Simulation summary

## the gas-phase ligand exchange Mo(CH3)3Cl2 + Al(CH3)3 → Mo(CH3)4Cl + Al(CH3)2Cl
ωB97X-D3(BJ) results
Mo-C distance (new bond in the first product): 2.11 Å
Mo-C Mayer bond order (new bond in the first product): 1.08
Hirshfeld charge on the Mo in the first product: 0.67 e
Al-Cl distance (new bond in the second product): 2.11 Å
Al-Cl Mayer bond order (new bond in the second product): 1.14
Hirshfeld charge on the Al in the second product: 0.58 e

## surface-hydroxylated m-HfO₂(001) (7.6 OH_br/nm²), reacted MoF6 (split into F5MoO (with O from the slab, on Hf) and F (on Hf)), coverage 0.95 per nm²
r2SCAN on r2SCAN+rVV10 geometries results
remark: other products may be lower
shift of the vacuum level by the adsorbate (relative to the adsorbate-free surface): 0.58 eV